First-principles data

- Ga₂Au₂Se₃S (space group No. 5): r2SCAN meta-GGA one-dimensional rms displacement of Au atoms at 0 K 0.044 angstrom, one-dimensional rms displacement of Ga atoms at 0 K 0.046 angstrom, one-dimensional rms displacement of Se atoms at 0 K 0.045 angstrom, one-dimensional rms displacement of S atoms at 0 K 0.052 angstrom
- ZnInON (space group Pmc21): r2SCAN meta-GGA one-dimensional rms displacement of Zn atoms at 0 K 0.043 angstrom, one-dimensional rms displacement of O atoms at 0 K 0.056 angstrom, one-dimensional rms displacement of N atoms at 0 K 0.053 angstrom
- Al₂SrSb₂O₇ (space group No. 155): r2SCAN meta-GGA one-dimensional rms displacement of Sr atoms at 0 K 0.043 angstrom, one-dimensional rms displacement of Al atoms at 0 K 0.046 angstrom, one-dimensional rms displacement of Sb atoms at 0 K 0.037 angstrom, one-dimensional rms displacement of O atoms at 0 K 0.062 angstrom
- GeSiON₂ (space group No. 4): r2SCAN meta-GGA one-dimensional rms displacement of Ge atoms at 0 K 0.033 angstrom, one-dimensional rms displacement of Si atoms at 0 K 0.039 angstrom, one-dimensional rms displacement of O atoms at 0 K 0.058 angstrom, one-dimensional rms displacement of N atoms at 0 K 0.051 angstrom
- As₂SO₆ (space group No. 18): r²SCAN+rVV10 one-dimensional rms displacement of As atoms at 0 K 0.044 angstrom, one-dimensional rms displacement of S atoms at 0 K 0.049 angstrom, one-dimensional rms displacement of O atoms at 0 K 0.068 angstrom
- AuSO₄ (space group No. 2): r²SCAN+rVV10 one-dimensional rms displacement of Au atoms at 0 K 0.038 angstrom, one-dimensional rms displacement of S atoms at 0 K 0.045 angstrom, one-dimensional rms displacement of O atoms at 0 K 0.065 angstrom
- BiMn₃B₄O₁₂ (space group No. 5): r²SCAN+U one-dimensional rms displacement of Bi atoms at 0 K 0.032 angstrom, one-dimensional rms displacement of Mn atoms at 0 K 0.038 angstrom, one-dimensional rms displacement of B atoms at 0 K 0.052 angstrom, one-dimensional rms displacement of O atoms at 0 K 0.057 angstrom
- SiOF2 (space group P21): r²SCAN+rVV10 one-dimensional rms displacement of Si atoms at 0 K 0.053 angstrom, one-dimensional rms displacement of O atoms at 0 K 0.070 angstrom, one-dimensional rms displacement of F atoms at 0 K 0.077 angstrom
- MnMg₂Te₃ (space group No. 9): r²SCAN+rVV10 one-dimensional rms displacement of Mg atoms at 0 K 0.064 angstrom, one-dimensional rms displacement of Mn atoms at 0 K 0.053 angstrom, one-dimensional rms displacement of Te atoms at 0 K 0.044 angstrom
- TiBaTeO₆ (space group No. 149): r2SCAN meta-GGA one-dimensional rms displacement of Ba atoms at 0 K 0.040 angstrom, one-dimensional rms displacement of Ti atoms at 0 K 0.042 angstrom, one-dimensional rms displacement of Te atoms at 0 K 0.031 angstrom, one-dimensional rms displacement of O atoms at 0 K 0.058 angstrom
- ZnMgTe₂ (space group No. 31): r²SCAN+rVV10 one-dimensional rms displacement of Zn atoms at 0 K 0.051 angstrom, one-dimensional rms displacement of Te atoms at 0 K 0.042 angstrom
- CdAsP (space group I212121): r2SCAN meta-GGA one-dimensional rms displacement of Cd atoms at 0 K 0.046 angstrom, one-dimensional rms displacement of As atoms at 0 K 0.042 angstrom, one-dimensional rms displacement of P atoms at 0 K 0.050 angstrom